| compound | system | method | average distance from each atom to its closest neighbor [Å] | smallest first-neighbour distance of hafnium [Å] | d_max from Hf to its first coordination shell [Å] |
|---|---|---|---|---|---|
| B1 HfN | +1.6% strain along [110], no Poisson relaxation | PBEsol | 2.251 | 2.251 | 2.269 |